wurtzite GaN, defect pair of B on the Ga site and Fe on the Ga site, total magnetization (μB): 5 for q = 0, 4 for q = -1
functional: HISS
remark: this method missed its lab check
charge-state transition level (-/0) referenced to the VBM: 2.61 eV
charge-state transition level (-/0) under the CBM: 1.45 eV

thermal ALD of Co on Co(0001) from CoCp(CO)2, then (CH3)3CNH2, doses: 10 Pa for 2 s then 100 Pa for 10 s, with 5 s purges
functional: a mean-field microkinetic model on rev-vdW-DF2 (worse than guessing on published processes)
remark: this model missed its lab check; may miss an oxide, with no Hubbard U; the model has no sink for the precursor's carbon, so any that stays limits growth; saturation is unsure, as dense layers rebuild the surface; no growth of Co, with solid C favoured; that may be false, as this functional puts deposition too far uphill
net GPC (Co, 100 °C): 0.00 atoms/nm²
net GPC (Co, 200 °C): 0.00 atoms/nm²
net GPC (Co, 300 °C): 0.00 atoms/nm²
net GPC (Co, 400 °C): 0.00 atoms/nm²

SiO2-covered Si(001) (model #2), Si atom (bonded to 3 O at 1.61 to 1.65 Å and 1 Si at 2.49 Å; 1.2 Å from the defect's centre; 5.6 Å into the amorphous SiO2 from the other interface) at an O vacancy (charge 0; 5.2 Å into the amorphous SiO2 from the interface) in a stack
functional: HSE06 ΔSCF
remark: atoms' shifts narrowly missed their lab check; one small model of the interface; the frozen core made Si's shifts 12% too large in test molecules; includes this model's interface dipole
Si 2p core-level shift relative to the mean binding energy inside defect-free Si: 3.63 eV

H2O2* → OOH* + H* on Rh(111) with 1.3 hfac ligands per nm² preadsorbed, 1.57 nm² cell, hfac: hexafluoroacetylacetonate
functional: harmonic transition-state theory on rev-vdW-DF2
remark: this method missed its lab check on clean surfaces' barriers; an adsorbed state may be short-lived; only an estimate, as no saddle converged; may be too fast, as any rise to the separated fragments isn't counted; a reactant or product has no intact minimum
log10 k_fwd (s⁻¹) at 200 °C: 4.8
log10 k_fwd (s⁻¹) at 300 °C: 6.0
log10 k_fwd (s⁻¹) at 400 °C: 6.9

the reaction Ru(cyclo[CH2CHCHCHCHCH])(CO)3* → Ru(CO)3* + cyclo[CH2CHCHCHCHCH]* on Ru/Si-terminated CsCl-type RuSi(110)
functional: harmonic transition-state theory on RPBE//rev-vdW-DF2
remark: an adsorbate's ring lies on the surface, and has nearly left its metal; only an estimate, as no saddle converged
log10 k_fwd (s⁻¹) at 200 °C: 11.1
log10 k_fwd (s⁻¹) at 300 °C: 11.5
log10 k_fwd (s⁻¹) at 400 °C: 11.8

wurtzite ZnO [P63mc], K on the Zn site, -1 charge state, 1 × 10²⁰ defects per cm³, excluding scattering by free carriers, isotropic average
functional: PBEsol (partly with r2SCAN force constants) + T-matrix and Boltzmann transport
remark: the same calculation in r2SCAN missed its lab check on dopants that give free carriers; the defect's scattering is probably a little low
lattice contribution to thermal conductivity at 300 K including boundary scattering with Lb = 20 nm: 8.60 W/m·K
lattice contribution to thermal conductivity at 300 K including boundary scattering with Lb = 100 nm: 14.9 W/m·K
lattice contribution to thermal conductivity at 300 K including boundary scattering with Lb = 1000 nm: 22.0 W/m·K

amorphous InGaO_x (In/Ga = 1/2), In atom (bonded to 5 O; 3.90 Å from the defect) at an O vacancy (charge 0; the missing O was bonded to 2 In and 1 Ga; nearest metals Ga at 1.4 Å, In at 2.1 Å, In at 2.5 Å, Ga at 2.9 Å and Ga at 3.3 Å)
functional: r²SCAN
remark: not checked against measurements; a learned potential made the glass; with the core hole its sign may differ
initial-state In 1s binding energy relative to the average for indium in the defect-free film: 0.10 eV
initial-state In 1s core-level shift (CLS) from the same atom's binding energy in the pristine structure: 0.21 eV

a single Sb adatom at an A step (with a square microfacet) of Os(0001)
functional: r2SCAN+rVV10
distance to the closest Os atom at the foot of the step: 2.79 angstrom
Bader net atomic charge at the bottom of the step: 0.24 e
absolute Hirshfeld spin moment at the foot of the step: 0.00 μB

amorphous In-Ga-Zn-O (In:Ga:Zn = 3:2:1), O atom (bonded to 2 In, 1 Ga and 1 Zn; 2.73 Å from the defect) at interstitial H (charge +1; as a hydroxyl; nearest metals In at 2.5 Å, Zn at 2.5 Å, Zn at 2.8 Å, In at 2.9 Å and In at 3.0 Å)
functional: r²SCAN
remark: not checked against measurements; a learned potential made the glass; without the cell's charged background, about 0.2 eV higher per unit of positive charge; with the core hole its sign may differ
initial-state O 1s binding energy relative to the average for oxygen in the defect-free film: 0.09 eV
initial-state O 1s core-level shift (CLS) from the same atom's binding energy in the pristine structure: 0.06 eV

free-standing wz-GaN(10-10) (bulk space group P6_3mc, thickness of 6 cation layers), p(2×1), clean surfaces, 1 Sc on Ga sites per 33 Å², dopants in the top cation layer
functional: one-shot HSE06 on r2SCAN+rVV10 orbitals and geometries
remark: the same calculation in r2SCAN+rVV10 missed its lab check
energy of segregation from the centre of the film (negative if favourable): -0.302 eV per Sc

HfO2 [Pca21], N on O's site next to Sc on Hf's site, charge +1, spin 1/2, on the O site with 3 Hf at a mean 2.10 Å, about C1 symmetry, nucleus: O with 4 Hf at 2.12 to 2.29 Å, 2.5 Å from the atom with the most spin
functional: PBEsol on HSE06 geometries
remark: the electron may be partly the host's own
a_iso(¹⁷O): -5.90 MHz
anisotropic ¹⁷O hyperfine coupling constant b (A∥ = a + 2b): -3.52 MHz
¹⁷O quadrupolar coupling constant CQ: -1.41 MHz
spin density integrated over the atom's Voronoi cell: 0.020 electrons

low-cristobalite SiO2(101) (single-silanol coverage: 4.9 nm⁻²), band of the Hf-Cl stretch of Cl bonded to Hf (the higher in wavenumber of 2 such; one mode per cell) at the reacting site after the step Si-O-H* + HfCl4 → Si-O-HfCl3* + HCl (earlier: SiCl4 binds at O-H and loses Cl as HCl, then H2O replaces the grafted group's Cl with OH, releasing HCl (three times)), slab model with a cell area of 1.6 nm²
functional: GGA-PBEsol
remark: such values missed their lab check in r2SCAN+rVV10; the product may have lower forms; less sure, as it couples to atoms that were held
harmonic frequency: 374 cm-1